Formula  Symmetry  Case  Functional  Remark  Result
one H2O molecule on free-standing graphene with a hexavacancy formed by removing one six-membered ring  -  dissociated and chemisorbed  RPBE-D3(0) on r²SCAN+rVV10 geometries  one such state, which may not be the lowest  magnitude of the largest atomic moment opposing the main one, in its PAW sphere 0.52 μ_B; maximum local moment magnitude, PAW-sphere integrated 0.52 μ_B
the aqueous cleavage of the Si-C bond of SiF3-CH3 (a cluster model of a low-k organosilicate) by F⁻  -  6 further explicit waters, etchant at 1 mol/L, associative path  ωB97M-V/SMD//B3LYP-D4  this method missed its lab check  ΔG of the reactant complex vs. separated reactants (25 °C) 16.4 kJ mol⁻¹; ΔG for forming the first intermediate, an adduct, from the separate reactants at 25 °C -9.5 kJ mol⁻¹; ΔG(IM2) relative to isolated reactants (adduct, T = 25 °C) 4.1 kJ mol⁻¹; Gibbs free energy of TS3 relative to separated reactants, Si-C cleavage with H transfer, at 25 °C 113.8 kJ mol⁻¹; ΔG of the product complex vs. separated reactants (25 °C) -107.4 kJ mol⁻¹
third transition state in the aqueous cleavage of the Si-O bond of Si(CF3)(OH)2-OSiH3 (a cluster model of a low-k film or a silane's monolayer) by water (helped by H3PO4)  -  3 further explicit waters, etchant at 1 mol/L, associative path; at this point: H transfer  B3LYP-D4/C-PCM  -  Si(central)–O(leaving) bond length 1.849 Å; imaginary frequency magnitude 558 1/cm
O interstitial near where SiO2 meets the (1-100) face of GaN  -  0.5 Å into the amorphous SiO2 from interface 1, bonded to 2 Si at charge 0, bonded to 2 Si at charge -2  HSE06  one site in one model; one charge is only metastable; the defect moves or rebonds away from this site; this method missed its lab check; includes rebonding  trap energy ET − Ev in GaN band-edge reference, vertical transition -1 → 0 0.67 eV; E_rel (q: -1 → 0, after the vertical transition) 2.68 eV; mass-weighted displacement ΔQ between charge states 0 and -1 3.6 amu^½ Å
wurtzite ZnS with 25% Mg on the cation sublattice  -  stress-free, one quasi-random Zn36Mg12S48 cell  r²SCAN+rVV10  not checked against measurements  electromechanical coupling coefficient k_t² 1.2 %
wurtzite gallium nitride  -  native nitrogen interstitial paired with a boron substitutional on gallium (N_{i}–B_{Ga}), charge +2, Cs symmetry, local vibrational mode: the 10th highest of 11, in a phonon gap  r2SCAN  its lab check passed, but had no case like this  harmonic frequency 415 1/cm; harmonic wavenumber ν̃ after ¹¹B → ¹⁰B isotope substitution of the defect boron atom 419 1/cm; harmonic vibrational frequency with one ¹⁴N atom 1.46 Å from the defect's B replaced by ¹⁵N 407 1/cm
diamond cubic silicon  Fd-3m  fluorine interstitial paired with a substitutional sulfur impurity (F_{i}–S_{Si}), net spin 0 μB at charge +1 and 1 μB at charge 0  HISS  it has rearranged away from the named sites; such values missed their lab check  emission linewidth at 0 K for hole capture by the 0 charge state 0.06 eV
polar Pca2₁ phase of Hf0.5Zr0.5O2 with 6.25 cat.% Ge and 6.25 cat.% Ce  -  stress-free, one quasi-random Hf14Zr14Ge2Ce2O64 cell  r²SCAN+rVV10  -  crystal density 7.997 g/cm³; effective polar phonon frequency 286 1/cm
the aqueous cleavage of the Si-O bond of Si(CH3)F2-OSiH3 (a cluster model of a low-k organosilicate) by F⁻  -  3 further explicit waters, etchant at 1 mol/L, associative path  LC-ωPBE-D3(BJ)/SMD//B3LYP-D4  this method missed its lab check; no saddle was found, so a constrained structure stands in for it  free energy of the second transition state (Si–O bond breaking) relative to the isolated reactants at 25 °C 85.3 kJ mol⁻¹
amorphous Ga-Zn mixed oxide with a molar Ga-to-Zn ratio of 1:1  -  O atom (bonded to 1 Ga and 2 Zn; 3.29 Å from the defect) at interstitial H (charge -1; as a hydroxyl; nearest metals Ga at 2.4 Å, Ga at 2.6 Å, Zn at 2.7 Å, Ga at 2.8 Å and Ga at 2.8 Å)  r2SCAN  such values missed their lab check; a learned potential made the glass; metals trap two of the electrons  oxygen-17 quadrupolar coupling C_Q 6.41 MHz; quadrupolar asymmetry 0.44
bare amorphous Al2O3  -  Cl atom (bonded to Ti; Cl-Ti 2.23 Å) of intact adsorbed TiCl4, coverage 0.90 per nm²  HSE06 ΔSCF on r²SCAN+rVV10 geometries  not checked against measurements; one small patch, and a learned potential made the glass; at best metastable, as a reacted form is lower  Cl 2p3/2 core-electron binding energy shift (ΔCEBE) relative to Cl bound to Ti in an isolated TiCl4 molecule -1.84 eV
α-cristobalite SiO2(101) with 4.9 single silanols per nm²  -  surface O atom (bonded to Si, and to Ru of the adsorbate; 0.3 Å below the adsorbate-free surface's top heavy atom) beside the adsorbed product of the step O-Ru(C5H5)* + H2O + H2O → O-Ru(OH)* + CpH + H2O (earlier: RuCp2 binds at O-H and loses Cp as CpH), coverage 0.61 per nm²  r²SCAN ΔSCF on r²SCAN+rVV10 geometries  its lab check passed, but had no case like this; the product may have lower forms  BE(O 1s) relative to E_vac of the surface prior to adsorption (single-line experimental calibration) 536.40 eV; oxygen 1s core-electron binding energy shift (ΔCEBE) from the same level in the substrate -1.57 eV; O 1s XPS shift due to initial-state effects, measured from the substrate's own peak -0.83 eV; screening component of the substrate-referenced oxygen 1s binding-energy shift -0.74 eV
amorphous 1:1:2 indium-gallium-zinc oxide  -  O atom (bonded to 1 In and 2 Zn; 3.14 Å from the defect) at interstitial H (charge +1; as a hydroxyl; nearest metals Ga at 2.5 Å, In at 2.7 Å, Zn at 2.7 Å, Zn at 2.7 Å and Zn at 2.9 Å)  LAK on r²SCAN geometries  such values missed their lab check; a learned potential made the glass; the sign means little, as η is near 1  oxygen-17 quadrupolar coupling C_Q -3.71 MHz
SiH3N(CH3)2 on CoSi2(111), Si-terminated, precovered with iPr-dad (0.7 nm⁻²)  -  1.49 nm² cell, iPr-dad: 1,4-diisopropyl-1,4-diazabutadiene  RPBE//rev-vdW-DF2  the same calculation in rev-vdW-DF2 missed its lab check on clean surfaces; it may split as it lands  energy of adsorption (negative = exothermic) 0.27 eV
Si at the Ga site near the GaN(0001) interface with Al2O3 on top  -  6.1 Å into the GaN from interface 1, the Ga face, (0001), of GaN against Al2O3  TASK  one site in one model; shallow levels aren't counted  sole stable charge state within the GaN band gap 1 e
4H-SiC  P63mc  N on C's site next to S on C's site, in its lowest form at each charge  HSE06  not checked against measurements  V_rel (q = 0) 9.7 Å^3; strain derivative of the formation energy in charge state 0 under tensile biaxial strain in the (001) plane -319 meV/%; rate of change of the formation energy with uniaxial-stress tensile strain along [100], q = 0, lowest value over orientations -152 meV/%; dE_f/dε for uniaxial stress ∥ [100] (ε > 0 in tension, q = 0, max. over orientations) -75 meV/%
niobium disilicide  P6_222  copper diffusing by the vacancy mechanism, on Si's site, paired with a vacancy of Si, rich limits set by the pure elements or spontaneous vacancies, ignoring other compounds  optB86b-vdW on r²SCAN geometries  the same calculation in r2SCAN missed its lab check; diffusion in real samples may be far faster  activation energy of diffusion with equilibrium vacancies, Nb-rich 2.50 eV; activation energy of diffusion with equilibrium vacancies, Si-rich 3.30 eV
single F-for-O substitution in an amorphous oxide with cation composition In:Ga:Zn = 3:1:1  -  at an O site originally bonded to Zn at 2.00 Å, Zn at 2.06 Å, In at 2.12 Å, In at 2.21 Å  DD-PBE0  a learned potential made the glass; not checked against measurements; one site in one model  Fermi level, counted upwards from the conduction band minimum, at which the ion takes two electrons and parts into a neutral O vacancy and a distant ion (charge +1) 0.57 eV
the second transition state in the aqueous cleavage of the Zn-O bond of Zn(OH)(H2O)2-OIn(OH)2(H2O) (a cluster model of an oxide of In, Ga, Zn or Sn, such as IGZO or ITO) by F⁻  -  3 further explicit waters, etchant at 1 mol/L, a path on which the metal first binds the new group; at this point: Zn-O breaks  B3LYP-D4/C-PCM  -  imaginary frequency magnitude 105 1/cm
a free-standing (001) film of 6 cation layers cut from monoclinic (P21/c) HfO2  -  2×1 cell, bare, doped with 1 Si for Hf per 53 Å² cell, dopants in the middle layers  r²SCAN+rVV10  not checked against measurements  mean doping-induced bond-vector change in cation layer 1 from the surface, averaged over both faces 0.05 Å; mean doping-induced bond-vector change in cation layer 2 from the surface, averaged over both faces 0.11 Å; mean doping-induced bond-vector change in cation layer 3 from the surface, averaged over both faces 0.18 Å
amorphous In-Ga oxide (In:Ga = 2:1)  -  O atom (neighbours In at 2.08 Å (which has 5 O), In at 2.10 Å (6 O), In at 2.24 Å (6 O); 2.49 Å from the defect) at an O vacancy (charge 0; the missing O was bonded to 4 In; nearest metals In at 1.9 Å, In at 2.1 Å, In at 2.2 Å, In at 2.6 Å and In at 3.6 Å)  r²SCAN with a full core hole  such values missed their lab check; a learned potential made the glass; it may ionize in a larger cell  change in oxygen K-edge X-ray absorption onset energy from that of the same atom without the defect -0.01 eV; O K-edge XAS spectral centroid relative to that of the same atom in the absence of the defect 0.02 eV
ZrO2 on Si(001) with an interfacial SiO2 layer  -  interstitial O (charge -2; 3.2 Å into the amorphous ZrO2 from the SiO2/ZrO2 interface nearest the channel's lower face; nearest its centre are O at 0.0 Å, Zr at 2.0 Å and Zr at 2.2 Å) in a stack  PBEsol on HSE06 geometries  atoms' shifts narrowly missed their lab check; one small model of the interface; includes a wider rearrangement of the stack  change in O 1s binding energy on introducing the defect (initial-state model, single atom, lower in value of 2 kinds of site 3.3 Å from the defect centre) -0.10 eV; defect-induced O 1s BE shift without final-state effects (one atom 3.3 Å from the defect center, higher signed value of the 2 site types there) 0.00 eV; defect-induced initial-state Zr 3d CLS of a single atom at 3.4 Å from the centre of the defect -0.06 eV; defect-induced initial-state O 1s CLS of a single atom at 3.4 Å from the centre of the defect -0.08 eV
gaseous TeMe(SiH3)  -  name: methyl(silyl)tellurium  binary-encounter-Bethe (BEB) theory on G0W0 levels//ωB97X-D3(BJ)  not checked against measurements  electron ionization (EI) cross-section peak energy 56 eV
amorphous In-Zn oxide (In:Zn = 1:1)  -  O atom (neighbours Zn at 1.92 Å (which has 4 O), Zn at 2.00 Å (5 O), In at 2.09 Å (5 O), Zn at 2.16 Å (6 O)), defect-free, quenched sample 6  r2SCAN  not checked against measurements; a learned potential made the glass  initial-state O 1s core-level binding energy shift relative to the O average in the defect-free film -0.29 eV
interstitially incorporated Ni in amorphous ZrO2  -  charge +2, Fermi level at mid-gap, mean over cells' lowest sites  HSE06 on r²SCAN geometries  not checked against measurements; a learned potential made the glass  solution energy relative to a free nickel atom -4.61 eV
gas-phase protolysis WHCp2I + HI → WCp2I2 + H2  -  -  ωB97X-D3(BJ)  -  r(W–H) of the reacting bond in the first reactant 1.69 Å; Mayer bond order (MBO) of the reactive W–H bond in the first reactant 0.88; Hirshfeld charge of W in the first reactant 0.23 e; length of the reacting H–I bond in the second reactant 1.61 Å; H-I Mayer BO (reacting bond, reactant 2) 0.99
monoclinic zirconium dioxide  -  tantalum substitutional on zirconium paired with a calcium substitutional on zirconium (Ta_{Zr}–Ca_{Zr}), charge 0, spin 1/2, about C1 symmetry, nucleus: Zr with 7 O at 2.07 to 2.22 Å, 2.22 Å from the atom with the most spin  HSE06  this charge is never the stable one  CQ(⁹¹Zr) -29.8 MHz; η_EFG 0.43; N↑ − N↓ in the atom's Voronoi cell -0.014 electrons; s contribution to the site's PAW-sphere spin magnetisation -0.003 electrons; p-orbital spin population in the atom's PAW sphere -0.001 electrons; atomic d spin population ρd (PAW sphere) -0.010 electrons
amorphous In-Zn oxide (In:Zn = 1:2)  -  O atom (bonded to 2 In and 2 Zn; 3.71 Å from the defect) at an O vacancy holding two H (charge +2; as one H on metal and a hydroxyl; the missing O was bonded to 2 In and 2 Zn; nearest metals Zn at 1.9 Å, In at 2.4 Å, Zn at 2.7 Å, In at 2.7 Å and Zn at 3.1 Å)  r2SCAN  such values missed their lab check; a learned potential made the glass  oxygen-17 quadrupolar coupling C_Q 2.76 MHz; quadrupolar asymmetry 0.56
amorphous InGaZnO4 generated with a cooling rate of 3 K/ps  -  In atom (bonded to 7 O at 2.17 to 2.52 Å), defect-free, quenched sample 6  r²SCAN with semicore states  such values missed their lab check, which had only other elements; a learned potential made the glass  ¹¹⁵In nuclear quadrupole coupling constant (C_Q) -210 MHz
7-atomic-layer N-terminated rock-salt TaN(111) interlayer between two C11b-type WSi2(110) slabs  -  listed from the bottom up, matched at 3:7:3 surface cells, strained by up to 3.4%, each crystal's close-packed rows turned from the last one's by 19° then 19°  r2SCAN  this method missed its lab check; an idealized interface; a lower structure may exist; a layer is distorted or partly rebuilt; counted to the lower form of the bare face  W_adh (lower WSi2/TaN interface) 1.78 J/m²; work of adhesion between the TaN and the upper WSi2 1.59 J/m²
pristine Ge(001)(2×1)  -  band of the umbrella of GeH3 bonded to Ge (one mode per cell) at the reacting site after the step GeH4(g) → GeH3* + H* (at the two atoms of one dimer (bare Ge and bare Ge)), 2.6 nm² cell  r²SCAN+rVV10  not checked against measurements; the product may have lower forms  infrared intensity per cell for polarization perpendicular to the surface 110 km/mol
ferroelectric lithium niobate  R3c  iron substitutional on lithium (Fe_{Li})  r2SCAN  this charge state isn't settled  QTAIM charge of the Fe atom with the defect in the +5 charge state 2.01 e